Relaxed structures from a DFT study of the W adatom on Si-terminated C11b WSi2(112)

They can include metastable forms and reference structures, such as a clean host or a free molecule. Learned potentials proposed many of the starting structures, and made any amorphous part.

A slab (Si50W21), relaxed in r2SCAN with the first 30 atoms held:
71
Lattice="4.5145 -9.0832 0 9.029 4.5416 0 0 0 24" pbc="T T F"
Si 7.861 -6.812 6.5
Si 3.346 -2.271 6.5
Si 7.861 -2.271 6.5
Si 12.375 -2.271 6.5
Si 7.861 2.271 6.5
Si 6.716 -4.542 7.166
Si 11.231 -4.542 7.166
Si 2.202 0 7.166
Si 6.716 0 7.166
Si 11.231 0 7.166
W 5.602 -6.812 7.814
W 5.602 -2.271 7.814
W 10.117 -2.271 7.814
W 5.602 2.271 7.814
W 10.117 2.271 7.814
Si 4.489 -4.542 8.463
Si 9.003 -4.542 8.463
Si 13.518 -4.542 8.463
Si 4.489 0 8.463
Si 9.003 0 8.463
Si 7.859 -6.812 9.129
Si 3.344 -2.271 9.129
Si 7.859 -2.271 9.129
Si 12.373 -2.271 9.129
Si 7.859 2.271 9.129
W 6.745 -4.542 9.777
W 11.259 -4.542 9.777
W 2.23 0 9.777
W 6.745 0 9.777
W 11.259 0 9.777
Si 5.619 -6.823 10.425
Si 5.618 -2.272 10.388
Si 10.116 -2.281 10.409
Si 5.617 2.29 10.43
Si 10.122 2.276 10.417
Si 4.465 0.032 11.017
Si 4.481 -4.563 11.072
Si 8.996 -4.535 11.115
Si 13.519 -4.548 11.115
Si 8.992 -0.006 11.102
W 7.863 -6.799 11.725
W 12.379 -2.292 11.723
W 3.345 -2.262 11.763
W 7.86 -2.27 11.826
W 7.887 2.265 11.754
Si 11.233 0.011 12.345
Si 6.734 -4.602 12.383
Si 11.252 -4.548 12.354
Si 2.189 -0.007 12.41
Si 6.739 0.087 12.372
Si 5.5 -2.377 12.939
Si 10.227 -2.302 13.078
Si 5.632 -6.822 13.184
Si 5.639 2.238 13.213
Si 10.152 2.277 13.298
W 4.419 0.021 13.537
W 4.447 -4.609 13.599
W 8.999 -4.56 13.673
W 13.496 -4.563 13.661
W 8.978 -0.026 13.667
Si 3.441 -6.885 14.344
Si 7.93 -6.77 14.331
Si 3.33 -2.46 14.42
Si 7.928 2.137 14.394
W 6.521 -1.058 14.636
Si 8.527 -2.401 14.733
Si 11.193 -4.972 14.782
Si 6.521 -3.731 14.754
Si 11.218 -0.31 14.789
Si 2.23 0.356 14.985
Si 4.11 -0.858 15.935

A slab (Si90W36), relaxed in r2SCAN with the first 54 atoms held:
126
Lattice="13.5435 4.5416 0 0 13.6248 0 0 0 24" pbc="T T F"
Si 3.346 2.271 6.5
Si 3.346 6.812 6.5
Si 7.861 6.812 6.5
Si 12.375 6.812 6.5
Si 3.346 11.354 6.5
Si 7.861 11.354 6.5
Si 12.375 11.354 6.5
Si 7.861 15.896 6.5
Si 12.375 15.896 6.5
Si 2.202 4.542 7.166
Si 6.716 4.542 7.166
Si 11.231 4.542 7.166
Si 2.202 9.083 7.166
Si 6.716 9.083 7.166
Si 11.231 9.083 7.166
Si 2.202 13.625 7.166
Si 6.716 13.625 7.166
Si 11.231 13.625 7.166
W 1.088 2.271 7.814
W 5.602 2.271 7.814
W 1.088 6.812 7.814
W 5.602 6.812 7.814
W 10.117 6.812 7.814
W 1.088 11.354 7.814
W 5.602 11.354 7.814
W 10.117 11.354 7.814
W 10.117 15.896 7.814
Si 4.488 4.542 8.463
Si 9.003 4.542 8.463
Si 13.517 4.542 8.463
Si 4.488 9.083 8.463
Si 9.003 9.083 8.463
Si 13.517 9.083 8.463
Si 4.488 13.625 8.463
Si 9.003 13.625 8.463
Si 13.517 13.625 8.463
Si 3.344 2.271 9.129
Si 3.344 6.812 9.129
Si 7.859 6.812 9.129
Si 12.373 6.812 9.129
Si 3.344 11.354 9.129
Si 7.859 11.354 9.129
Si 12.373 11.354 9.129
Si 7.859 15.896 9.129
Si 12.373 15.896 9.129
W 2.23 4.542 9.777
W 6.745 4.542 9.777
W 11.259 4.542 9.777
W 2.23 9.083 9.777
W 6.745 9.083 9.777
W 11.259 9.083 9.777
W 2.23 13.625 9.777
W 6.745 13.625 9.777
W 11.259 13.625 9.777
Si 1.098 2.274 10.429
Si 5.612 2.274 10.429
Si 1.098 6.815 10.429
Si 5.612 6.815 10.429
Si 10.127 6.815 10.429
Si 1.098 11.357 10.429
Si 5.612 11.357 10.429
Si 10.127 11.357 10.429
Si 10.127 15.899 10.429
Si 4.478 4.54 11.099
Si 8.992 4.54 11.099
Si 13.507 4.54 11.099
Si 4.478 9.082 11.099
Si 8.992 9.082 11.099
Si 13.507 9.082 11.099
Si 4.478 13.623 11.099
Si 8.992 13.623 11.099
Si 13.507 13.623 11.099
W 3.354 2.269 11.745
W 3.354 6.81 11.745
W 7.868 6.811 11.745
W 12.383 6.811 11.745
W 3.354 11.352 11.745
W 7.868 11.352 11.745
W 12.383 11.352 11.745
W 7.868 15.894 11.745
W 12.383 15.894 11.745
Si 2.207 4.549 12.346
Si 6.721 4.549 12.346
Si 11.236 4.549 12.346
Si 2.207 9.091 12.346
Si 6.721 9.091 12.346
Si 11.236 9.091 12.346
Si 2.207 13.632 12.346
Si 6.721 13.632 12.346
Si 11.236 13.632 12.346
Si 1.127 2.252 13.218
Si 5.642 2.252 13.218
Si 1.127 6.794 13.218
Si 5.642 6.794 13.218
Si 10.156 6.794 13.218
Si 1.127 11.335 13.218
Si 5.642 11.335 13.218
Si 10.156 11.335 13.218
Si 10.156 15.877 13.218
W 4.444 4.543 13.652
W 8.959 4.543 13.652
W 13.473 4.543 13.652
W 4.444 9.084 13.652
W 8.959 9.084 13.652
W 13.473 9.084 13.652
W 4.444 13.626 13.652
W 8.959 13.626 13.652
W 13.473 13.626 13.652
Si 3.394 2.22 14.341
Si 3.394 6.761 14.341
Si 7.909 6.761 14.341
Si 12.423 6.761 14.341
Si 3.394 11.303 14.341
Si 7.909 11.303 14.341
Si 12.423 11.303 14.341
Si 7.909 15.845 14.341
Si 12.423 15.845 14.341
Si 2.116 4.23 14.805
Si 6.631 4.23 14.805
Si 11.145 4.23 14.805
Si 2.116 8.771 14.805
Si 6.631 8.771 14.805
Si 11.145 8.771 14.805
Si 2.116 13.313 14.805
Si 6.631 13.313 14.805
Si 11.145 13.313 14.805

A slab (Si90W37), relaxed in r2SCAN with the first 54 atoms held:
127
Lattice="13.5435 4.5416 0 0 13.6248 0 0 0 24" pbc="T T F"
Si 3.346 2.271 6.5
Si 3.346 6.812 6.5
Si 7.861 6.812 6.5
Si 12.375 6.812 6.5
Si 3.346 11.354 6.5
Si 7.861 11.354 6.5
Si 12.375 11.354 6.5
Si 7.861 15.896 6.5
Si 12.375 15.896 6.5
Si 2.202 4.542 7.166
Si 6.716 4.542 7.166
Si 11.231 4.542 7.166
Si 2.202 9.083 7.166
Si 6.716 9.083 7.166
Si 11.231 9.083 7.166
Si 2.202 13.625 7.166
Si 6.716 13.625 7.166
Si 11.231 13.625 7.166
W 1.088 2.271 7.814
W 5.602 2.271 7.814
W 1.088 6.812 7.814
W 5.602 6.812 7.814
W 10.117 6.812 7.814
W 1.088 11.354 7.814
W 5.602 11.354 7.814
W 10.117 11.354 7.814
W 10.117 15.896 7.814
Si 4.488 4.542 8.463
Si 9.003 4.542 8.463
Si 13.517 4.542 8.463
Si 4.488 9.083 8.463
Si 9.003 9.083 8.463
Si 13.517 9.083 8.463
Si 4.488 13.625 8.463
Si 9.003 13.625 8.463
Si 13.517 13.625 8.463
Si 3.344 2.271 9.129
Si 3.344 6.812 9.129
Si 7.859 6.812 9.129
Si 12.373 6.812 9.129
Si 3.344 11.354 9.129
Si 7.859 11.354 9.129
Si 12.373 11.354 9.129
Si 7.859 15.896 9.129
Si 12.373 15.896 9.129
W 2.23 4.542 9.777
W 6.745 4.542 9.777
W 11.259 4.542 9.777
W 2.23 9.083 9.777
W 6.745 9.083 9.777
W 11.259 9.083 9.777
W 2.23 13.625 9.777
W 6.745 13.625 9.777
W 11.259 13.625 9.777
Si 1.109 2.27 10.445
Si 5.603 2.268 10.417
Si 1.099 6.814 10.429
Si 5.61 6.81 10.428
Si 10.13 6.81 10.436
Si 1.098 11.358 10.437
Si 5.609 11.359 10.428
Si 10.126 11.356 10.429
Si 10.127 15.899 10.438
Si 4.467 4.548 11.086
Si 8.989 4.539 11.109
Si 13.515 4.551 11.111
Si 4.479 9.083 11.093
Si 8.99 9.083 11.099
Si 13.517 9.067 11.105
Si 4.469 13.616 11.087
Si 8.989 13.623 11.093
Si 13.509 13.627 11.098
W 3.353 6.823 11.734
W 7.867 6.815 11.749
W 12.364 6.808 11.723
W 3.353 11.342 11.73
W 12.385 11.353 11.735
W 12.377 15.891 11.737
W 3.356 2.277 11.776
W 7.858 11.346 11.758
W 7.847 15.899 11.769
Si 11.236 4.544 12.341
Si 2.2 9.104 12.341
Si 6.722 9.085 12.342
Si 11.241 9.089 12.33
Si 11.243 13.634 12.339
Si 2.209 4.542 12.383
Si 6.721 4.526 12.356
Si 2.208 13.608 12.385
Si 6.725 13.636 12.365
Si 5.593 2.272 13.099
Si 1.125 6.815 13.203
Si 5.628 6.836 13.186
Si 10.168 6.783 13.196
Si 5.612 11.34 13.2
Si 10.183 11.338 13.204
Si 10.156 15.876 13.229
Si 1.136 11.349 13.274
Si 1.305 2.265 13.411
W 13.473 4.532 13.638
W 4.457 9.087 13.65
W 13.475 9.095 13.641
W 4.461 13.626 13.632
W 8.986 13.614 13.627
W 13.472 13.621 13.648
W 8.948 4.537 13.668
W 4.444 4.561 13.653
W 8.964 9.078 13.66
Si 3.359 6.771 14.34
Si 7.926 6.843 14.335
Si 12.46 6.764 14.301
Si 7.97 11.293 14.338
Si 12.426 11.305 14.333
Si 3.354 11.38 14.339
Si 12.423 15.855 14.327
Si 7.901 15.83 14.387
W 3.579 2.313 14.785
Si 11.17 4.292 14.797
Si 6.633 4.875 14.808
Si 11.183 8.79 14.776
Si 2.136 8.856 14.793
Si 6.639 9 14.81
Si 6.718 13.199 14.847
Si 11.156 13.357 14.797
Si 2.058 4.215 14.922
Si 2.121 13.973 14.887
Si 5.787 15.191 15.629

A slab (Si90W37), relaxed in r2SCAN with the first 54 atoms held:
127
Lattice="13.5435 4.5416 0 0 13.6248 0 0 0 24" pbc="T T F"
Si 3.346 2.271 6.5
Si 3.346 6.812 6.5
Si 7.861 6.812 6.5
Si 12.375 6.812 6.5
Si 3.346 11.354 6.5
Si 7.861 11.354 6.5
Si 12.375 11.354 6.5
Si 7.861 15.896 6.5
Si 12.375 15.896 6.5
Si 2.202 4.542 7.166
Si 6.716 4.542 7.166
Si 11.231 4.542 7.166
Si 2.202 9.083 7.166
Si 6.716 9.083 7.166
Si 11.231 9.083 7.166
Si 2.202 13.625 7.166
Si 6.716 13.625 7.166
Si 11.231 13.625 7.166
W 1.088 2.271 7.814
W 5.602 2.271 7.814
W 1.088 6.812 7.814
W 5.602 6.812 7.814
W 10.117 6.812 7.814
W 1.088 11.354 7.814
W 5.602 11.354 7.814
W 10.117 11.354 7.814
W 10.117 15.896 7.814
Si 4.488 4.542 8.463
Si 9.003 4.542 8.463
Si 13.517 4.542 8.463
Si 4.488 9.083 8.463
Si 9.003 9.083 8.463
Si 13.517 9.083 8.463
Si 4.488 13.625 8.463
Si 9.003 13.625 8.463
Si 13.517 13.625 8.463
Si 3.344 2.271 9.129
Si 3.344 6.812 9.129
Si 7.859 6.812 9.129
Si 12.373 6.812 9.129
Si 3.344 11.354 9.129
Si 7.859 11.354 9.129
Si 12.373 11.354 9.129
Si 7.859 15.896 9.129
Si 12.373 15.896 9.129
W 2.23 4.542 9.777
W 6.745 4.542 9.777
W 11.259 4.542 9.777
W 2.23 9.083 9.777
W 6.745 9.083 9.777
W 11.259 9.083 9.777
W 2.23 13.625 9.777
W 6.745 13.625 9.777
W 11.259 13.625 9.777
Si 1.11 2.271 10.445
Si 5.602 2.272 10.417
Si 1.098 6.81 10.436
Si 5.609 6.808 10.428
Si 10.13 6.815 10.436
Si 1.098 11.353 10.431
Si 5.61 11.356 10.429
Si 10.13 11.36 10.434
Si 10.125 15.899 10.435
Si 4.469 4.55 11.087
Si 8.988 4.544 11.092
Si 13.516 4.552 11.106
Si 4.479 9.083 11.093
Si 8.992 9.088 11.101
Si 13.517 9.071 11.11
Si 4.466 13.616 11.087
Si 8.988 13.629 11.108
Si 13.508 13.623 11.099
W 3.352 6.824 11.728
W 12.367 6.81 11.72
W 3.354 11.341 11.734
W 12.378 11.356 11.738
W 12.379 15.886 11.736
W 3.357 2.262 11.775
W 7.858 6.826 11.756
W 7.867 11.357 11.751
W 7.845 15.896 11.769
Si 11.24 4.549 12.334
Si 2.199 9.061 12.344
Si 6.723 9.086 12.342
Si 11.245 9.095 12.335
Si 11.233 13.64 12.345
Si 6.724 4.534 12.366
Si 2.212 4.554 12.384
Si 2.206 13.619 12.386
Si 6.719 13.643 12.359
Si 5.592 2.275 13.098
Si 5.616 6.829 13.203
Si 10.183 6.801 13.19
Si 1.125 11.348 13.205
Si 5.625 11.33 13.187
Si 10.166 11.352 13.206
Si 10.158 15.891 13.235
Si 1.138 6.818 13.274
Si 1.306 2.275 13.411
W 4.462 4.545 13.632
W 13.472 4.518 13.639
W 8.982 4.565 13.624
W 4.458 9.079 13.647
W 13.48 9.085 13.639
W 13.469 13.62 13.645
W 8.967 9.101 13.661
W 4.441 13.607 13.655
W 8.947 13.642 13.666
Si 3.356 6.791 14.335
Si 12.463 6.759 14.301
Si 7.969 6.876 14.337
Si 7.926 11.323 14.338
Si 12.419 11.302 14.329
Si 3.356 11.394 14.343
Si 12.423 15.854 14.333
Si 7.902 15.963 14.388
W 3.581 2.215 14.78
Si 11.156 4.282 14.783
Si 11.189 8.787 14.784
Si 6.64 9.145 14.81
Si 2.135 9.304 14.796
Si 6.632 13.28 14.812
Si 11.155 13.357 14.805
Si 2.131 4.195 14.88
Si 6.716 4.966 14.851
Si 2.04 13.959 14.936
Si 5.787 2.973 15.629

A slab (Si90W37), relaxed in r2SCAN with the first 54 atoms held:
127
Lattice="13.5435 4.5416 0 0 13.6248 0 0 0 24" pbc="T T F"
Si 3.346 2.271 6.5
Si 3.346 6.812 6.5
Si 7.861 6.812 6.5
Si 12.375 6.812 6.5
Si 3.346 11.354 6.5
Si 7.861 11.354 6.5
Si 12.375 11.354 6.5
Si 7.861 15.896 6.5
Si 12.375 15.896 6.5
Si 2.202 4.542 7.166
Si 6.716 4.542 7.166
Si 11.231 4.542 7.166
Si 2.202 9.083 7.166
Si 6.716 9.083 7.166
Si 11.231 9.083 7.166
Si 2.202 13.625 7.166
Si 6.716 13.625 7.166
Si 11.231 13.625 7.166
W 1.088 2.271 7.814
W 5.602 2.271 7.814
W 1.088 6.812 7.814
W 5.602 6.812 7.814
W 10.117 6.812 7.814
W 1.088 11.354 7.814
W 5.602 11.354 7.814
W 10.117 11.354 7.814
W 10.117 15.896 7.814
Si 4.488 4.542 8.463
Si 9.003 4.542 8.463
Si 13.517 4.542 8.463
Si 4.488 9.083 8.463
Si 9.003 9.083 8.463
Si 13.517 9.083 8.463
Si 4.488 13.625 8.463
Si 9.003 13.625 8.463
Si 13.517 13.625 8.463
Si 3.344 2.271 9.129
Si 3.344 6.812 9.129
Si 7.859 6.812 9.129
Si 12.373 6.812 9.129
Si 3.344 11.354 9.129
Si 7.859 11.354 9.129
Si 12.373 11.354 9.129
Si 7.859 15.896 9.129
Si 12.373 15.896 9.129
W 2.23 4.542 9.777
W 6.745 4.542 9.777
W 11.259 4.542 9.777
W 2.23 9.083 9.777
W 6.745 9.083 9.777
W 11.259 9.083 9.777
W 2.23 13.625 9.777
W 6.745 13.625 9.777
W 11.259 13.625 9.777
Si 1.093 2.27 10.394
Si 5.619 2.274 10.428
Si 1.1 6.815 10.434
Si 5.61 6.814 10.432
Si 10.119 6.815 10.416
Si 1.1 11.354 10.435
Si 5.611 11.358 10.434
Si 10.127 11.358 10.431
Si 10.129 15.896 10.432
Si 4.474 4.539 11.102
Si 8.995 4.539 11.101
Si 13.506 4.532 11.098
Si 4.477 9.083 11.101
Si 8.995 9.085 11.1
Si 13.506 9.09 11.1
Si 4.477 13.626 11.099
Si 8.992 13.624 11.101
Si 13.507 13.625 11.098
W 3.349 2.27 11.719
W 7.869 6.811 11.742
W 7.866 11.352 11.744
W 12.378 11.363 11.735
W 7.87 15.896 11.745
W 12.378 15.884 11.733
W 3.346 6.811 11.757
W 12.387 6.81 11.777
W 3.347 11.358 11.754
Si 11.249 4.539 12.349
Si 6.722 4.554 12.345
Si 2.202 9.097 12.348
Si 6.719 9.09 12.345
Si 11.249 9.094 12.345
Si 11.235 13.63 12.345
Si 2.208 4.545 12.375
Si 2.209 13.611 12.376
Si 6.727 13.631 12.351
Si 1.118 2.268 13.024
Si 5.647 2.253 13.22
Si 1.123 6.803 13.231
Si 5.643 6.804 13.246
Si 10.14 6.802 13.189
Si 10.16 11.347 13.228
Si 10.162 15.886 13.229
Si 5.639 11.338 13.25
Si 1.131 11.359 13.267
W 4.454 9.089 13.647
W 8.965 9.083 13.649
W 4.465 13.628 13.645
W 4.452 4.547 13.658
W 8.964 4.545 13.654
W 13.478 4.525 13.657
W 13.482 9.099 13.656
W 8.969 13.625 13.653
W 13.47 13.624 13.65
Si 3.377 2.252 14.312
Si 3.37 6.798 14.347
Si 7.907 6.77 14.332
Si 3.355 11.348 14.348
Si 7.906 11.311 14.338
Si 12.406 11.318 14.335
Si 7.918 15.848 14.342
Si 12.405 15.873 14.329
Si 12.451 6.784 14.461
Si 6.627 4.233 14.809
Si 11.16 4.368 14.806
Si 6.638 8.815 14.812
Si 2.134 8.913 14.81
Si 11.157 8.924 14.799
Si 6.639 13.364 14.825
Si 11.168 13.436 14.815
Si 2.173 4.398 14.923
Si 2.19 13.692 14.929
W 1.171 2.226 15.467

A slab (Si90W37), relaxed in r2SCAN with the first 54 atoms held:
127
Lattice="13.5435 4.5416 0 0 13.6248 0 0 0 24" pbc="T T F"
Si 3.346 2.271 6.5
Si 3.346 6.812 6.5
Si 7.861 6.812 6.5
Si 12.375 6.812 6.5
Si 3.346 11.354 6.5
Si 7.861 11.354 6.5
Si 12.375 11.354 6.5
Si 7.861 15.896 6.5
Si 12.375 15.896 6.5
Si 2.202 4.542 7.166
Si 6.716 4.542 7.166
Si 11.231 4.542 7.166
Si 2.202 9.083 7.166
Si 6.716 9.083 7.166
Si 11.231 9.083 7.166
Si 2.202 13.625 7.166
Si 6.716 13.625 7.166
Si 11.231 13.625 7.166
W 1.088 2.271 7.814
W 5.602 2.271 7.814
W 1.088 6.812 7.814
W 5.602 6.812 7.814
W 10.117 6.812 7.814
W 1.088 11.354 7.814
W 5.602 11.354 7.814
W 10.117 11.354 7.814
W 10.117 15.896 7.814
Si 4.488 4.542 8.463
Si 9.003 4.542 8.463
Si 13.517 4.542 8.463
Si 4.488 9.083 8.463
Si 9.003 9.083 8.463
Si 13.517 9.083 8.463
Si 4.488 13.625 8.463
Si 9.003 13.625 8.463
Si 13.517 13.625 8.463
Si 3.344 2.271 9.129
Si 3.344 6.812 9.129
Si 7.859 6.812 9.129
Si 12.373 6.812 9.129
Si 3.344 11.354 9.129
Si 7.859 11.354 9.129
Si 12.373 11.354 9.129
Si 7.859 15.896 9.129
Si 12.373 15.896 9.129
W 2.23 4.542 9.777
W 6.745 4.542 9.777
W 11.259 4.542 9.777
W 2.23 9.083 9.777
W 6.745 9.083 9.777
W 11.259 9.083 9.777
W 2.23 13.625 9.777
W 6.745 13.625 9.777
W 11.259 13.625 9.777
Si 1.102 2.267 10.429
Si 5.611 2.275 10.431
Si 1.099 6.813 10.426
Si 5.612 6.816 10.427
Si 10.124 6.816 10.422
Si 10.134 11.35 10.44
Si 1.101 11.354 10.426
Si 5.617 11.359 10.432
Si 10.127 15.897 10.424
Si 13.501 9.066 11.021
Si 4.482 4.544 11.074
Si 8.995 4.538 11.092
Si 13.509 4.539 11.099
Si 4.478 9.089 11.108
Si 8.99 9.091 11.115
Si 4.475 13.628 11.109
Si 8.992 13.621 11.102
Si 13.511 13.625 11.102
W 7.871 6.814 11.739
W 12.374 6.796 11.735
W 7.87 15.893 11.741
W 12.385 15.896 11.742
W 3.347 2.271 11.769
W 3.349 6.822 11.761
W 12.392 11.342 11.794
W 3.36 11.36 11.75
W 7.865 11.354 11.75
Si 11.238 4.546 12.339
Si 6.727 4.556 12.338
Si 2.214 9.075 12.346
Si 2.207 13.645 12.35
Si 6.721 13.643 12.349
Si 2.239 4.553 12.354
Si 6.725 9.087 12.352
Si 11.208 9.085 12.392
Si 11.236 13.61 12.351
Si 5.627 2.267 13.215
Si 1.135 6.811 13.214
Si 5.637 6.802 13.227
Si 10.119 6.802 13.154
Si 5.632 11.341 13.213
Si 1.143 11.361 13.193
Si 10.155 15.891 13.184
Si 1.137 2.267 13.258
Si 10.174 11.347 13.314
W 13.467 9.051 13.543
W 8.976 4.542 13.645
W 4.466 4.559 13.599
W 8.959 13.637 13.649
W 13.494 13.651 13.649
W 13.47 4.535 13.658
W 4.427 9.077 13.675
W 8.967 9.079 13.675
W 4.421 13.65 13.675
Si 7.906 6.762 14.333
Si 12.397 6.775 14.298
Si 7.905 11.308 14.344
Si 3.378 11.35 14.338
Si 7.9 15.862 14.335
Si 12.413 15.881 14.33
Si 3.35 2.385 14.43
Si 3.314 6.691 14.411
Si 12.403 11.489 14.456
Si 6.637 4.279 14.795
Si 11.156 4.336 14.813
Si 6.654 8.827 14.808
Si 2.139 9.195 14.815
Si 6.632 13.336 14.81
Si 2.125 13.426 14.82
Si 11.157 13.742 14.827
W 1.945 4.536 14.972
Si 11.222 8.761 14.998
Si 13.16 9.877 15.985

A slab (Si90W37), relaxed in r2SCAN with the first 54 atoms held:
127
Lattice="13.5435 4.5416 0 0 13.6248 0 0 0 24" pbc="T T F"
Si 3.346 2.271 6.5
Si 3.346 6.812 6.5
Si 7.861 6.812 6.5
Si 12.375 6.812 6.5
Si 3.346 11.354 6.5
Si 7.861 11.354 6.5
Si 12.375 11.354 6.5
Si 7.861 15.896 6.5
Si 12.375 15.896 6.5
Si 2.202 4.542 7.166
Si 6.716 4.542 7.166
Si 11.231 4.542 7.166
Si 2.202 9.083 7.166
Si 6.716 9.083 7.166
Si 11.231 9.083 7.166
Si 2.202 13.625 7.166
Si 6.716 13.625 7.166
Si 11.231 13.625 7.166
W 1.088 2.271 7.814
W 5.602 2.271 7.814
W 1.088 6.812 7.814
W 5.602 6.812 7.814
W 10.117 6.812 7.814
W 1.088 11.354 7.814
W 5.602 11.354 7.814
W 10.117 11.354 7.814
W 10.117 15.896 7.814
Si 4.488 4.542 8.463
Si 9.003 4.542 8.463
Si 13.517 4.542 8.463
Si 4.488 9.083 8.463
Si 9.003 9.083 8.463
Si 13.517 9.083 8.463
Si 4.488 13.625 8.463
Si 9.003 13.625 8.463
Si 13.517 13.625 8.463
Si 3.344 2.271 9.129
Si 3.344 6.812 9.129
Si 7.859 6.812 9.129
Si 12.373 6.812 9.129
Si 3.344 11.354 9.129
Si 7.859 11.354 9.129
Si 12.373 11.354 9.129
Si 7.859 15.896 9.129
Si 12.373 15.896 9.129
W 2.23 4.542 9.777
W 6.745 4.542 9.777
W 11.259 4.542 9.777
W 2.23 9.083 9.777
W 6.745 9.083 9.777
W 11.259 9.083 9.777
W 2.23 13.625 9.777
W 6.745 13.625 9.777
W 11.259 13.625 9.777
Si 1.103 2.274 10.43
Si 5.615 2.273 10.436
Si 1.101 6.812 10.426
Si 5.61 6.812 10.425
Si 10.124 6.81 10.424
Si 1.098 11.352 10.426
Si 5.615 11.357 10.431
Si 10.127 11.352 10.423
Si 10.134 15.901 10.44
Si 13.5 4.558 11.021
Si 4.476 4.54 11.111
Si 8.989 4.535 11.116
Si 4.477 9.08 11.106
Si 8.992 9.082 11.095
Si 13.509 9.082 11.098
Si 4.481 13.625 11.073
Si 8.997 13.624 11.098
Si 13.51 13.622 11.102
W 3.359 6.813 11.75
W 7.865 6.809 11.748
W 12.372 6.826 11.734
W 7.871 11.343 11.742
W 12.385 11.348 11.742
W 7.869 15.894 11.74
W 3.346 2.274 11.769
W 3.351 11.349 11.761
W 12.395 15.907 11.793
Si 2.208 4.524 12.35
Si 2.211 9.093 12.347
Si 6.721 9.094 12.35
Si 11.237 9.073 12.345
Si 6.729 13.63 12.336
Si 11.237 13.636 12.347
Si 6.724 4.542 12.354
Si 11.207 4.533 12.393
Si 2.238 13.615 12.353
Si 5.632 2.251 13.216
Si 1.143 6.804 13.193
Si 5.635 6.794 13.22
Si 10.119 6.82 13.155
Si 5.63 11.341 13.223
Si 10.157 11.348 13.185
Si 1.132 11.351 13.217
Si 1.139 2.271 13.257
Si 10.174 15.902 13.32
W 13.467 4.572 13.544
W 4.464 13.621 13.599
W 8.97 13.603 13.638
W 13.489 13.593 13.65
W 4.426 4.528 13.678
W 8.966 4.542 13.675
W 4.421 9.103 13.671
W 8.966 9.074 13.652
W 13.475 9.085 13.656
Si 3.378 6.813 14.338
Si 7.902 6.767 14.347
Si 12.394 6.847 14.298
Si 7.903 11.308 14.334
Si 12.411 11.355 14.329
Si 7.898 15.835 14.328
Si 3.347 2.158 14.435
Si 3.315 11.471 14.406
Si 12.399 15.758 14.455
Si 6.658 4.298 14.811
Si 2.126 4.714 14.82
Si 6.627 8.8 14.815
Si 2.138 8.94 14.819
Si 11.159 9.261 14.824
Si 6.64 13.363 14.789
Si 11.158 13.48 14.822
Si 11.225 4.857 15
W 1.949 13.627 14.97
Si 13.164 17.368 15.985

A slab (Si90W37), relaxed in r2SCAN with the first 54 atoms held:
127
Lattice="13.5435 4.5416 0 0 13.6248 0 0 0 24" pbc="T T F"
Si 3.346 2.271 6.5
Si 3.346 6.812 6.5
Si 7.861 6.812 6.5
Si 12.375 6.812 6.5
Si 3.346 11.354 6.5
Si 7.861 11.354 6.5
Si 12.375 11.354 6.5
Si 7.861 15.896 6.5
Si 12.375 15.896 6.5
Si 2.202 4.542 7.166
Si 6.716 4.542 7.166
Si 11.231 4.542 7.166
Si 2.202 9.083 7.166
Si 6.716 9.083 7.166
Si 11.231 9.083 7.166
Si 2.202 13.625 7.166
Si 6.716 13.625 7.166
Si 11.231 13.625 7.166
W 1.088 2.271 7.814
W 5.602 2.271 7.814
W 1.088 6.812 7.814
W 5.602 6.812 7.814
W 10.117 6.812 7.814
W 1.088 11.354 7.814
W 5.602 11.354 7.814
W 10.117 11.354 7.814
W 10.117 15.896 7.814
Si 4.488 4.542 8.463
Si 9.003 4.542 8.463
Si 13.517 4.542 8.463
Si 4.488 9.083 8.463
Si 9.003 9.083 8.463
Si 13.517 9.083 8.463
Si 4.488 13.625 8.463
Si 9.003 13.625 8.463
Si 13.517 13.625 8.463
Si 3.344 2.271 9.129
Si 3.344 6.812 9.129
Si 7.859 6.812 9.129
Si 12.373 6.812 9.129
Si 3.344 11.354 9.129
Si 7.859 11.354 9.129
Si 12.373 11.354 9.129
Si 7.859 15.896 9.129
Si 12.373 15.896 9.129
W 2.23 4.542 9.777
W 6.745 4.542 9.777
W 11.259 4.542 9.777
W 2.23 9.083 9.777
W 6.745 9.083 9.777
W 11.259 9.083 9.777
W 2.23 13.625 9.777
W 6.745 13.625 9.777
W 11.259 13.625 9.777
Si 1.103 2.273 10.433
Si 5.609 2.267 10.423
Si 1.092 6.821 10.381
Si 5.618 6.816 10.419
Si 10.129 6.813 10.42
Si 1.101 11.362 10.423
Si 5.61 11.356 10.427
Si 10.121 11.354 10.416
Si 10.127 15.899 10.422
Si 4.479 4.534 11.063
Si 9 4.537 11.091
Si 13.509 4.541 11.101
Si 4.472 9.086 11.112
Si 8.991 9.08 11.098
Si 13.507 9.075 11.079
Si 4.475 13.621 11.099
Si 8.988 13.619 11.101
Si 13.506 13.647 11.073
W 3.35 6.814 11.747
W 7.874 6.811 11.744
W 7.87 15.886 11.741
W 12.381 15.902 11.739
W 3.356 2.265 11.779
W 12.398 6.818 11.763
W 3.354 11.346 11.755
W 7.867 11.341 11.751
W 12.384 11.365 11.776
Si 6.749 4.541 12.333
Si 2.211 4.573 12.32
Si 6.722 13.622 12.347
Si 11.22 13.631 12.343
Si 11.24 4.554 12.352
Si 2.209 9.105 12.37
Si 6.716 9.078 12.351
Si 11.231 9.092 12.354
Si 2.204 13.641 12.362
Si 1.094 6.865 13.006
Si 5.657 2.243 13.168
Si 5.659 6.783 13.188
Si 10.144 6.805 13.196
Si 1.124 11.335 13.193
Si 5.634 11.304 13.209
Si 10.135 11.344 13.205
Si 10.154 15.884 13.21
Si 1.137 2.235 13.27
W 4.451 4.536 13.594
W 8.977 4.545 13.642
W 13.511 9.124 13.633
W 13.456 13.657 13.602
W 13.463 4.537 13.656
W 4.401 9.033 13.701
W 8.953 9.075 13.655
W 4.446 13.602 13.656
W 8.957 13.623 13.662
Si 7.912 6.751 14.343
Si 12.407 6.792 14.339
Si 7.917 11.286 14.349
Si 7.913 15.855 14.342
Si 12.42 15.858 14.332
Si 3.381 6.688 14.359
Si 3.407 11.283 14.36
Si 12.396 11.345 14.413
Si 3.521 2.13 14.503
W 2.204 4.173 14.833
Si 11.139 4.229 14.824
Si 6.649 4.267 14.797
Si 6.621 8.741 14.815
Si 11.168 8.882 14.834
Si 2.092 13.207 14.816
Si 6.621 13.256 14.808
Si 11.176 13.483 14.811
Si 2.017 8.713 14.922
Si 1.156 6.337 15.573
